A Ru atom (bonded to 8 C) of intact adsorbed RuCpEt(CO)2 on bare, unpassivated (100) TiN (adsorbed at an areal density of 0.86/nm²) was studied in r2SCAN ΔSCF on r2SCAN+rVV10 geometries (remark: its lab check passed, but had no case like this; its calibration, in a metal, may not carry over; less sure for a transition metal in a compound), where its core-level Ru 3d5/2 binding energy (from the Fermi level, calibrated to one measured line) equals 281.17 eV. A surface Ru atom (bonded to 6 Al and 4 Ru, and to Pt of the adsorbate; level with the adsorbate-free surface's top heavy atom) beside intact adsorbed Pt(MeCp)Me3 on bare, unpassivated (110) RuAl (adsorbed at an areal density of 1.00/nm²) was studied in r2SCAN ΔSCF on r2SCAN+rVV10 geometries (remark: its lab check passed, but had no case like this; partly dissociated, with a bond stretched by over 18%; its calibration, in a metal, may not carry over; at best metastable, as a reacted form is lower), where its core-level Ru 3d5/2 binding energy (from the Fermi level, calibrated to one measured line) equals 278.75 eV.